First-principles data

Calculations on an unsupported (101) nanosheet comprising 6 cationic layers of orthorhombic Pca21-Hf0.5Zr0.5O2 ([001] polar axis, Hf and Zr on alternating atomic planes, adsorption of 3 H2O per face plus transfer of 1 H⁺ from the positive to the negative face in each 37 Å² cell) with r²SCAN+rVV10 (remark: the same calculation in HSE06 missed its lab check; sensitive to the arrangement of H; the k-mesh can miss a band edge) yield an ionisation energy (from the bulk band edge, polarization's positive face) of 6.80 eV and an ionisation energy (from the bulk band edge, polarization's negative face) of 5.54 eV.
With one-shot HSE06 on r²SCAN+rVV10 orbitals and geometries, we obtain for a vacuum-separated ZrO2 (011) slab containing 8 cation layers and constructed from the monoclinic structure (space group P21/c) (with 1 adsorbed HF per face in a 38 Å² surface unit cell) (remark: this method missed its lab check; sensitive to the arrangement of H; the k-mesh can miss a band edge) an ionisation energy (from the bulk band edge, mean of both faces) of 8.31 eV.
With one-shot HSE06 on r²SCAN+rVV10 orbitals and geometries, we obtain for a free-standing (-111) film of 5 cation layers cut from monoclinic (P21/c) HfO2 (with 1 × (O replaced by 2 F) on each face per 44 Å² cell) (remark: not checked against measurements; the k-mesh can miss a band edge) an ionisation energy (mean of both faces) of 8.19 eV, an electron affinity (mean of both faces) of 2.29 eV and a calculated band gap (counting any surface states) of 5.90 eV.